Computed values

PBEsol on HSE06 geometries run on monoclinic HfO2 in P21/c, Sc on Hf's site next to Zr on Hf's site, charge +1, spin 1, about C1 symmetry finished: net spin on all the Hf atoms = -0.05 electrons, net spin on all the O atoms = 2.07 electrons, net spin on all the Sc atoms = -0.01 electrons, net spin on all the Zr atoms = 0.00 electrons